{"formula": "Hf2Mo2C3", "sg": "C2/m", "xc": "r2SCAN", "rigidity modulus [GPa]": 131, "E-modulus [GPa]": 328}